According to Boltzmann transport at a constant relaxation time (r2SCAN's bands fitted to HSE06's, with spin-orbit coupling), BiLa$_{2}$O$_{2}$ in Ibam, No. 72 (temperature: 300, bands: hse06, doping: 20) has a Seebeck coefficient with 10²⁰ holes per cm³ at 300 K from the bands alone of 166 μV/K, a conductivity mass with 10²⁰ holes per cm³ at 300 K of 0.21 mₑ, a complexity factor with 10²⁰ holes per cm³ at 300 K of 19.2, a peak power factor with holes at 300 K for 10 fs of 36.7 μW/(cm K²), a peak power factor with holes at 300 K for 10 fs along the best axis of 62.2 μW/(cm K²) and a ratio of the best axis's peak power factor with holes at 300 K to the worst axis's at that doping of 655.7.